Computed values

When Mo on Hf's site in monoclinic HfO2 (space group P21/c) (in its lowest form at each charge) is calculated with DD-r2SCAN (remark: not checked against measurements), the relaxation volume in charge state 0 is -2.7 Å^3.